With DFT-r2SCAN, we obtain for orthorhombic perovskite BaTiO3 (+3% uniaxial strain along [010]) a direction-averaged hole mass m_h (harmonic mean) of 1.299 m₀, a total energy per atom referenced to zero strain of 6.532 meV/atom and an axial stress under uniaxial loading (tensile positive) of 5.335 GPa. Calculations on Y2Zr2O7 (space group Fd-3m) (-1.6% biaxial strain in the (001) plane) with PBE0@PBE yield a calculated band gap E_g of 5.25 eV. Calculations on rhombohedral intermetallic PtHg2GaPb2 (space group R-3m, no. 166) (+1.5% shear strain between [0001] and [11-20]) with DFT-PBE yield a DOS within ~0.2 eV of E_F of 0.380 states/eV per atom, a total energy per atom referenced to zero strain of 0.238 meV/atom and a shear stress of 0.199 GPa. With GFN1-xTB (tight binding), we obtain for trigonal PbSi7C8 (space group P3m1, no. 156) (-0.75% uniaxial strain along [0001]) a cell volume per atom of 11.9 Å^3/atom. Calculations on rhombohedral lithium niobium tantalum oxide Li2NbTaO6 (space group R-3, no. 148) with DFT-PBE yield a bulk modulus B of 143 GPa. With DFT-PBE, we obtain for CuZrWO6 (space group P42nm) (+2% biaxial strain in the (110) plane) (remark: doubtful) a net spin moment of 0.11 μB/atom. Calculations on cubic titanium platinum silicide TiPtSi (space group F-43m, no. 216) with DFT-PBE yield a ν (Hill average) of 0.320, a longitudinal wave velocity of the polycrystalline aggregate of 5.400 km/s, a transverse sound velocity v_t of the polycrystalline aggregate of 2.781 km/s and an elastic Debye temperature θ_D of 359.6 K. With PBE+D3(BJ), we obtain for hexagonal TaWS2Se2 (space group P-6m2, no. 187) an elastic stiffness constant C33 of 69.89 GPa and an elastic stiffness constant C44 of 15.88 GPa. With DFT-PBEsol, we obtain for monoclinic Ge2CO6 (space group C2, no. 5) (+4.5% shear strain between [010] and [100]) a mean nearest-neighbour (NN) spacing of 1.546 Å, a shortest bond length from O to its first coordination sphere of 1.391 Å and a maximum first-shell bond length around oxygen of 1.741 Å. Calculations on a 2D sheet of gallium telluride GaTe with HSE06@PBE yield a calculated band gap E_g of 2.19 eV. Calculations on hexagonal silver carbide AgC6 (space group P6/mmm, no. 191) with LDA+SOC yield a calculated band gap E_g of 0.00 eV. Calculations on hexagonal NbSSe (space group P-6m2, no. 187) (-3% uniaxial strain along [0001]) with DFT-PBEsol (remark: doubtful) yield a DOS within ~0.4 eV of E_F of 0.694 states/eV per atom. Experiment gives MgTiO3 (R-3) a density of 4 g/cm³. Calculations on MgTiO3 (space group P4mm) with DFT (LDA) yield a cell length a of 3.657 Å, a lattice parameter c of 4.368 Å, a density ρ of 3.415 g cm⁻³, a mean nearest-neighbour (NN) spacing of 1.861 Å, a shortest bond length from Ti to its first coordination sphere of 1.717 Å and a maximum first-shell bond length around titanium of 1.717 Å. Calculations on monoclinic Ge2Si (space group C2/m, no. 12) with PET-OMAD-S (machine-learned potential) yield a ΔH_f of 0.01 eV atom⁻¹. With DFT (LDA), we obtain for NiAs-type ZrTe (space group P63/mmc) a ΔH_f of -0.97 eV atom⁻¹. Calculations on tetragonal Ca4PSbO (space group I4mm, no. 107) with DFT-PBEsol yield a cell volume per atom of 23.2 Å^3/atom. Calculations on NbMoN2 (space group P-3m1) with DFT-PBE yield a density ρ of 8.597 g cm⁻³, a mean nearest-neighbour (NN) spacing of 2.201 Å, a cell length a of 5.792 Å, a lattice parameter c of 5.767 Å and a ⟨d_NN⟩ (Nb site, 6-fold coordination) of 2.213 Å. With revTPSS, we obtain for rhombohedral Sn5C4Ge (space group R3m, no. 160) (at 5 GPa) a DOS within ~0.2 eV of E_F of 0.165 states/eV per atom. Calculations on Ba3Sn2As4 (space group P21/c) (+1.2% uniaxial strain along [001]) with DFT (LDA) yield a maximum first-shell bond length around tin of 2.793 Å and a mean strain normal to the load axis of -0.361 %. Calculations on orthorhombic lanthanum bismuth aluminum oxide LaBiAl2O6 (space group Imm2, no. 44) with DFT-r2SCAN yield a direction-averaged hole mass m_h (harmonic mean) of 1.399 m₀. With DFT-PBE, we obtain for monoclinic platinum palladium nickel silicide PtPd2NiSi4 (space group Pm, no. 6) (+1% biaxial strain in the (001) plane) a DOS within ~0.2 eV of E_F of 0.286 states/eV per atom, a total energy per atom referenced to zero strain of 1.737 meV/atom and an average in-plane stress (σ_xx + σ_yy)/2 (tensile > 0) of 2.144 GPa. With optB88-vdW, we obtain for WMo2ReS8 (space group Pmm2) (+1.5% uniaxial strain along [001]) (remark: doubtful: the average over energy may be far from the value at the Fermi level itself, and can even change the other way) a DOS within ~0.4 eV of E_F of 0.234 states/eV per atom. With DFT-PBE, we obtain for cubic hafnium vanadium nitride Hf3VN4 (space group Pm-3m, no. 221) (remark: doubtful) a ΔH_f of -1.45 eV atom⁻¹. Calculations on CdMg6Se3Te4 (space group R3m) with LAK (remark: doubtful: it includes the strain energy of another functional's geometry) yield a ΔH_f of -1.07 eV atom⁻¹.